Computed values

When tetragonal Pb<sub>4</sub>As<sub>2</sub>O in I4mm is calculated with DFT-r2SCAN (remark: without LO-TO splitting), the top optical phonon is 313 cm-1. We ran DFT-PBEsol on monoclinic MoTaCr<sub>2</sub>C<sub>4</sub> in P2/m (remark: without LO-TO splitting) and found that its top optical phonon is 716 cm-1. We ran DFT-PBEsol on CsCdSb in P63mc (remark: without LO-TO splitting) and found that its top optical phonon is 152 cm-1. When trigonal ordered Ta<sub>0.5</sub>Nb<sub>0.5</sub>Fe<sub>2</sub> in P-3m1 is calculated with MACE-MPA-0 (machine-learned potential) (remark: without LO-TO splitting), the top optical phonon is 273 cm-1.